Computed values

Mo₃O₈ (P2₁) by r2SCAN+U => formation energy per atom -1.91 eV atom⁻¹
ZnCN₂ (I4̄2d) by r2SCAN+rVV10 => crystallographic density Dx 3.42 g/cm^3, E_compound − E_competing phases -122 meV per atom, cohesive energy per atom 4.90 eV atom⁻¹
CuMg4O5 (C2/m), (10-2) surface by r2SCAN+U => IP 5.05 eV
CsMg₄Sb₂O₆F₇ (P312) by r2SCAN+U, scaled to measurement => r²SCAN+U emission energy Eem of Mn²⁺ 1.98 eV
ErNi₂B₂ (111̄) surface (C2/c), treated as non-magnetic by DFT-r2SCAN => surface formation energy 1.90 J/m²
LiLaYTiO5Cl (P4/nmm) by r2SCAN+rVV10 => crystallographic density Dx 4.78 g/cm^3, E_compound − E_competing phases 126 meV per atom, cohesive energy per atom 6.41 eV atom⁻¹
ScAsO₄ (P2₁/c) by r2SCAN+rVV10 => modulus of rigidity 122 GPa, elastic modulus (E) 306 GPa
Ca3Mg5F16 (P2/c) by r2SCAN+rVV10 => atomic volume 11.7 Å³ per atom
MgAl2HfN4 (R-3m) by DFT-r2SCAN => bulk modulus B0 194 GPa
Ce₂BiO₆ (I4/mmm) by r2SCAN+rVV10 => formation energy per atom -2.83 eV atom⁻¹
Ca2DyTaO6 (P21/c), (010) surface by DFT-r2SCAN => surface formation energy 1.31 J/m²
KSr₂Ni₅Ge₅ (P4/nmm) by r2SCAN+rVV10 => bulk modulus B0 34 GPa
Al₂Ti₃Se₈Br₂ (R3̄m) by r2SCAN+rVV10 => formation energy per atom -1.10 eV atom⁻¹
Pt2CuGa (I4/mmm) by DFT-r2SCAN => formation energy per atom -0.52 eV atom⁻¹
Mo₁₇SiS₃₆ (P6̄m2) by HSE06+D3 (remark: the magnetic order is undecided) => largest atomic magnetic moment 0.29 Bohr magnetons, magnetization 0.00 T
Li2Y14IrO14I19 (P-1) by DFT-r2SCAN => crystallographic density Dx 5.16 g/cm^3, E_compound − E_competing phases 52 meV per atom, cohesive energy per atom 5.24 eV atom⁻¹
Nb₁₁FeSi₂₄ (C222) by DFT-r2SCAN => crystallographic density Dx 5.63 g/cm^3, E_compound − E_competing phases 43 meV per atom, cohesive energy per atom 5.68 eV atom⁻¹, D(EF) 0.32 per eV per atom
RbTaNb₁₂O₃₃ (Pmmm) by DFT-r2SCAN => modulus of rigidity 37 GPa, elastic modulus (E) 94 GPa
BaAu₃Ga₄ (113) surface (P4/mmm) by DFT-r2SCAN => surface formation energy 0.77 J/m²
Hf4ReZn3 (Pmmm), (010) surface by RPBE => Cl adsorption energy (RPBE) -2.10 eV, *OH adsorption energy ΔE from RPBE -1.80 eV, RPBE adsorption energy of Cl relative to that of OH -0.30 eV
Li2UMo2O10 (P-1), (100) surface by DFT-r2SCAN => surface formation energy 0.24 J/m²
Th₂MoTc₂CoSi₄ (Ibam) by DFT-r2SCAN => atomic volume 17.4 Å³ per atom
BeNiAl4O8 (P63mc) by r2SCAN+U => total magnetic moment per atom 0.00 μB/atom
Ga₅Al₃GeO₁₄ (C2/m) by DD-r2SCANH with spin-orbit coupling => DD-r2SCANH minimum direct gap minus fundamental gap 0.06 eV